{"formula": "[Cu(C₅H₇O₂)(OH)(H₂O)₂] dissolved in water", "case": "square pyramidal, doublet, ligand bound by 2 carbonyl O; ligand, in any protonation state: acetylacetonate", "xc": "ωB97M-V/SMD//B3LYP-D4 with no outer waters", "lowest Wiberg bond order from Cu to the ligand's carbonyl O": 0.21, "highest Wiberg bond order from Cu to the ligand's carbonyl O": 0.22, "Wiberg index for the copper–hydroxide bond": 0.30, "min. Cu–O(aqua) Wiberg bond order (WBO)": 0.05, "largest Cu–O(water) Wiberg bond index": 0.14}
{"formula": "InGaZnO₄", "sg": "P2/m", "case": "O vacancy paired with a Li dopant on a Zn site (V_O–Li_Zn), cation-ordered structure, O site coordinated by 3 In + 1 Zn (mean distance 2.12 Å), total magnetic moment 1 μB for q = 0 and 0 μB for q = -1", "xc": "HISS", "remark": "one charge is never the lowest (negative U); such barriers missed their lab check, and real ones can be far lower", "classical electron capture barrier at charge 0 from the configuration coordinate diagram [eV]": 0.06, "Marcus barrier for conduction-band electron capture by the 0 charge state [eV]": 0.07, "classical barrier for hole capture at charge state -1 (configuration-coordinate diagram) [eV]": 1.42, "activation barrier for capture of a hole at charge -1, Marcus model [eV]": 1.49}
{"formula": "an adatom of Pd on free-standing monolayer PdS2 (pentagonal)", "xc": "r2SCAN+rVV10", "most stable charge state for EF at midgap [e]": 0.00}
{"formula": "Sn–Sb pair (neutral atoms, isolated)", "case": "lowest-lying state found, central collision (b = 0), energy in the centre-of-mass frame", "xc": "scalar-relativistic ωB97M-V", "remark": "not checked against measurements", "distance of closest approach at 1000 eV [Å]": 0.733, "distance of closest approach at 3000 eV [Å]": 0.529}
{"formula": "Cl atom elimination from WClBr₃ upon gas-phase electron capture to leave the WBr₃⁻ anion", "xc": "B2GP-PLYP-D3(BJ)//ωB97X-D3(BJ)", "remark": "not checked against measurements", "thermochemical threshold at 0 K [eV]": 2.06}
{"formula": "C–Ag pair (neutral atoms, isolated)", "case": "lowest-energy spin-unrestricted solution found", "xc": "scalar-relativistic MP2", "remark": "unlike r2SCAN's", "net number of unpaired spins at a separation of 1.6 Å": 1}
{"formula": "gas-phase dissociation GaMe(SMe) → Ga(SMe) + CH3", "xc": "r2SCAN-D4//ωB97X-D3(BJ)", "remark": "not checked against measurements", "bond dissociation energy at 0 K [eV]": 1.21}
{"formula": "atomic nitrogen on the aluminum-terminated (111) facet of NiAl in the CsCl structure (one adatom per cell)", "case": "slab cell with in-plane area A = 128 Å^2", "xc": "LAK + Boltzmann transport", "remark": "the same calculation in r2SCAN missed its lab check on pure metals", "diffuse scattering fraction 1 - p (0 for specular scattering)": 0.837, "thickness-normalised excess resistivity Δρ·d for one surface of a thick film [μΩ cm nm]": 13.27, "diffuse-scattering cross-section of a single defect [Å²]": 7.4, "defect contribution to resistivity times film thickness, relative to the clean surface and normalized to 1 defect/nm² [μΩ cm nm]": 1.18}
{"formula": "amorphous oxide with a metal composition of In:Ga:Zn = 1:3:2", "case": "Ga atom (bonded to 5 O at 1.85 to 2.04 Å), pristine structure from quench run 3", "xc": "r2SCAN with semicore states", "remark": "such values missed their lab check; a learned potential made the glass", "quadrupole interaction constant C_Q of the ⁷¹Ga nucleus [MHz]": -23.8}
{"formula": "gas-phase reaction Hf(NHtBu)(OMe)3 → Hf(OMe)3 + NHtBu", "xc": "a collision-limit estimate on ωB97M(2)//PBE0-D3(BJ)", "remark": "not checked against measurements", "common logarithm of an upper bound on the high-pressure-limit rate constant in s⁻¹ at 200 °C": -23.9, "common logarithm of an upper bound on the high-pressure-limit rate constant in s⁻¹ at 300 °C": -15.9, "common logarithm of an upper bound on the high-pressure-limit rate constant in s⁻¹ at 400 °C": -10.3}
{"formula": "GaN(10-10), with one NH2 on each top Ga and one H on each top N", "case": "C atom (in C6H6N; bonded to H and 2 C; one of 5 alike) of the adsorbed product of the step NH2* + aniline → NHPh* + NH3, coverage 1.01 per nm²", "xc": "PBEsol ΔSCF on r2SCAN+rVV10 geometries", "remark": "not checked against measurements; the product may have lower forms", "core-level C 1s binding-energy shift (relative to C bonded to H and 2 C in gaseous aniline, 1.39 and 1.40 Å from its heavy neighbours) [eV]": -1.73}
{"formula": "SiFCH₃(a) → SiCH₃(a) + F(a) on the Si-terminated (112) face of the tetragonal polymorph of WSi₂", "xc": "r2SCAN+rVV10//rev-vdW-DF2", "remark": "the same calculation in rev-vdW-DF2 missed its lab check; the surface itself rearranges", "reaction barrier measured from the adsorbed reactant [eV]": 0.80}
{"formula": "splitting of the Ge-Ge bond by aqueous F⁻ in the GeH₂(GeH₃)-GeH₃ cluster representing germanium", "case": "explicit solvation by 3 extra waters, 1 molar etchant, direct channel, not via an adduct", "xc": "ωB97M-V/SMD//B3LYP-D4", "remark": "this method missed its lab check", "relative electronic energy of the pre-reactive complex (separated reactants set to zero) [kJ/mol]": -24.5, "intermediate's electronic energy (after bond scission and attachment of a new group to the center) referenced to the reactants at infinite separation [kJ/mol]": 76.8, "electronic energy of the second transition state relative to the separated reactants (Ge-O forms and H transfer) [kJ/mol]": 114.8, "electronic energy of the product complex relative to the isolated reactants [kJ/mol]": 15.2}
{"formula": "reaction Rh(C2H4)2(Cp)* + O* → Rh(cyclo[CCHCHCHCH])(C2H4)2* + OH* on Rh(111) precovered with 5.1 O per nm²", "case": "slab cell with a surface area of 1.57 nm²", "xc": "optB88-vdW//rev-vdW-DF2", "remark": "the same calculation in rev-vdW-DF2 missed its lab check on clean surfaces' barriers; the clean surface's cell may differ in width", "ΔETS relative to the clean surface (gas-phase reference for both) [eV]": 0.29}
{"formula": "an isolated pair of neutral H and B atoms", "case": "lowest electronic state found, spin-unrestricted", "xc": "scalar-relativistic r2SCAN", "⟨S²⟩ value at R = 0.6 Å": 0.00, "⟨S²⟩ value at R = 0.7 Å": 0.00, "⟨S²⟩ value at R = 0.8 Å": 0.00, "⟨S²⟩ value at R = 0.9 Å": 0.00, "⟨S²⟩ value at R = 1 Å": 0.00}
{"formula": "the transition state of the gas-phase protolysis MoOCl4 + HCOOH → MoO(HCOO)Cl3 + HCl", "case": "singlet path", "xc": "ωB97X-D3(BJ)", "incipient H–Cl bond distance [Å]": 1.29, "Mayer bond order (MBO) of the H–Cl bond being formed": 0.96}
{"formula": "amorphous HfO2 between TiN(001) electrodes", "case": "Hf atom (bonded to 7 O at 2.05 to 2.81 Å and 1 N at 2.82 Å; bonded to the added O; 2.8 Å into the amorphous HfO2 from the electrode's outer plane) at interstitial O (1.7 Å into the amorphous HfO2 from the electrode's outer plane) in a stack", "xc": "DFT (r2SCAN)", "remark": "one small model of the interface; the stack has a lower, rebuilt form; includes a wider rearrangement of the stack; atoms move off their sites", "Bader charge on Hf in the ground state [e]": 2.72, "electron gain on the core-hole atom in bands within about 1 eV of the Fermi level": 0.39}
{"formula": "Si4O5N2 on Si(001)", "case": "Si atom (bonded to 2 O at 1.59 to 1.63 Å and 2 N at 1.72 to 1.78 Å; 2.5 Å from the defect's centre; 1.5 Å into the amorphous Si4O5N2 from the interface) at a Si dangling bond (backed by two N and one O) (charge +1; 1.4 Å into the amorphous Si4O5N2 from the interface) in a stack", "xc": "PBEsol ΔSCF on HSE06 geometries", "remark": "atoms' shifts narrowly missed their lab check; one small model of the interface; the frozen core made Si's shifts 12% too large in test molecules", "XPS binding-energy shift of Si 2p from the same atom's defect-free value [eV]": 1.06, "initial-state component of the Si 2p CLS vs. the same atom in the defect-free cell [eV]": 1.09, "final-state relaxation contribution to the Si 2p BE shift vs. the same atom with no defect [eV]": -0.03}
{"formula": "AlMe2Cl adsorbed on bare α-Al2O3(1-102)", "case": "adsorbed as the whole molecule, 0.82 per square nanometre", "xc": "HSE06-D3//r2SCAN+rVV10", "remark": "not checked against measurements", "Ead with ½ E([AlMe2Cl]2) as the gas-phase reference [eV]": -2.56}
{"formula": "gas-phase reaction SiH3(NMe2) → SiH2 + HNMe2", "xc": "transition-state theory on ωB97M(2)//PBE0-D3(BJ)", "remark": "not checked against measurements", "log10 of the high-pressure-limit rate constant in s⁻¹ at 200 °C": -17.7, "log10 of the high-pressure-limit rate constant in s⁻¹ at 300 °C": -12.2, "log10 of the high-pressure-limit rate constant in s⁻¹ at 400 °C": -8.4}
{"formula": "surface step NH₃* + O* → NH₂* + OH* on the N/Ti-terminated (100) face of TiN", "xc": "harmonic transition-state theory on RPBE//rev-vdW-DF2", "remark": "a lower minimum lies just before the saddle; no saddle was found on the path", "log10 of the forward reaction rate per site in s⁻¹ at unit coverages and 200 °C": 11.0, "log10 of the forward reaction rate per site in s⁻¹ at unit coverages and 300 °C": 11.2, "log10 of the forward reaction rate per site in s⁻¹ at unit coverages and 400 °C": 11.5}
{"formula": "gas-phase reaction e + Rh(CO)(PF₃) → PF₃⁺ + Rh(CO) + 2e", "xc": "ωB97M-V//ωB97X-D3(BJ)", "remark": "not checked against measurements", "thermochemical threshold at 0 K [eV]": 12.73}
{"formula": "diamond cubic Si", "case": "In on a lattice site paired with Al on a lattice site (In_Si–Al_Si), most stable geometry for each charge state", "xc": "DFT (r2SCAN)", "remark": "the pair may not be bound", "lowest eigenvalue of the elastic dipole tensor in charge state -2, with the Fermi level at the VBM (positive for lattice expansion) [eV]": 9.2, "intermediate principal value of the force dipole tensor (elastic dipole, positive for dilation of the crystal) in the -2 charge state, EF at the valence band top [eV]": 10.1, "largest eigenvalue of the defect force-dipole tensor at charge -2, with the Fermi level at the valence band edge (positive when the defect expands the lattice) [eV]": 10.1}
{"formula": "model native oxide of Cu: Cu₂O(100), bridging OH coverage 5.6 per nm²", "case": "reaction O-H* + Hf(NMe2)4 → O-Hf(NMe2)3* + HNMe2 (Hf(NMe2)4 = tetrakis(dimethylamido)hafnium) at a full inhibitor layer of aniline (bound by aniline + OH* → C6H6N* + H2O; 4.2 per nm²), 1.43 nm² supercell, gas pressure 10 Pa", "xc": "transition-state theory on r2SCAN+rVV10", "remark": "not checked against measurements; from a constrained structure, not a true saddle; with estimated vibrations", "log10(A / s⁻¹) for the reaction from the adsorbed state at 250 °C": 9.9, "log10(k/s⁻¹) from the adsorbed state at 250 °C": -31.9}
{"formula": "TiI₃ adsorbed on the Si-terminated TiSi(210) surface (b < c < a)", "xc": "detailed balance with unit sticking on r2SCAN+rVV10//rev-vdW-DF2", "remark": "the same calculation in rev-vdW-DF2 missed its lab check on binding energies", "log10 of the desorption rate constant in s⁻¹ at 200 °C": -19.9, "log10 of the desorption rate constant in s⁻¹ at 300 °C": -13.3, "log10 of the desorption rate constant in s⁻¹ at 400 °C": -8.7}
{"formula": "amorphous form of Ga₂O₃", "case": "O atom (neighbours Ga at 1.87 Å (which has 4 O), Ga at 1.88 Å (5 O), Ga at 1.89 Å (4 O); 2.4 Å from the defect) at an O vacancy (charge 0; the missing O was bonded to 4 Ga; nearest metals Ga at 1.5 Å, Ga at 1.8 Å, Ga at 2.3 Å, Ga at 2.3 Å and Ga at 3.4 Å)", "xc": "HSE06 ΔSCF on r2SCAN geometries", "remark": "not checked against measurements; a learned potential made the glass", "ΔBE(O 1s) relative to the O mean in the defect-free film [eV]": 0.48}
{"formula": "a-TiO₂ with a surface OH coverage of 4.1 per nm²", "case": "reaction [C5H13O2Si]* + Ru(tmm)(CO)3 → [C5H13O2Si]Ru(tmm)(CO)2* + CO (Ru(tmm)(CO)3 = tricarbonyl(trimethylenemethane)ruthenium) at a full inhibitor layer of trimethoxy(propyl)silane (bound by Si(nPr)(OMe)3 + H* → SiC5H13O2* + CH4O; 2.0 per nm²), less one molecule per cell,, 1.46 nm² supercell, gas pressure 10 Pa", "xc": "transition-state theory on HSE06-D3(BJ)//r2SCAN+rVV10", "remark": "not checked against measurements; one patch of a glass that a learned potential made; with estimated vibrations", "log10(k/s⁻¹) from the adsorbed state at 250 °C": -8.5}
{"formula": "ferroelectric LiTaO₃", "sg": "R3c", "case": "Zr dopant on a Li site (Zr_Li)", "xc": "r2SCAN with HSE06 band edges + a polaron self-interaction correction", "remark": "a charge may not be stable; such peaks were too low in GaN", "vertical emission energy for radiative hole capture by the +2 state [eV]": 3.72}
{"formula": "MoCp(CO)2(NO) adsorbed on Mo(110) precovered with 4.6 H per nm²", "case": "slab cell with a surface area of 1.75 nm²", "xc": "rev-vdW-DF2", "remark": "this method missed its lab check on clean surfaces; an adsorbed state may be short-lived; it may split as it lands", "change in E_ads with respect to the pristine surface (positive = less strongly bound) [eV]": 0.06}
{"formula": "amorphous oxide with a metal composition of In:Ga:Zn = 3:1:2", "case": "O atom (bonded to 2 In and 2 Zn; 3.94 Å from the defect) at interstitial H (charge -1; as H on metal; nearest metals Ga at 1.6 Å, Zn at 2.1 Å, In at 3.1 Å, Zn at 3.2 Å and In at 3.3 Å)", "xc": "LAK on r2SCAN geometries", "remark": "such values missed their lab check; a learned potential made the glass; usually not the lowest form at this charge; includes a lasting rearrangement of the glass", "¹⁷O quadrupole coupling constant (C_Q) [MHz]": 0.72}
{"formula": "amorphous In-Ga-Zn oxide (In:Ga:Zn = 1:4:1)", "case": "O atom (bonded to 1 In, 1 Ga and 1 Zn; 2.86 Å from the defect) at an O vacancy (charge 0; the missing O was bonded to 3 Ga; nearest metals Ga at 1.4 Å, Ga at 1.6 Å, Ga at 2.1 Å, Ga at 2.8 Å and Ga at 3.4 Å)", "xc": "HSE06 on r2SCAN geometries", "remark": "such values missed their lab check; a learned potential made the glass", "¹⁷O quadrupole coupling constant (C_Q) [MHz]": 4.18}
{"formula": "gas-phase ion-pair formation e⁻ + Si(CH2SiMe3)Cl3 → Si(CH2SiMe3)Cl2⁺ + Cl⁻ + e⁻", "xc": "r2SCAN-D4//ωB97X-D3(BJ)", "remark": "not checked against measurements", "thermochemical threshold at 0 K [eV]": 7.84}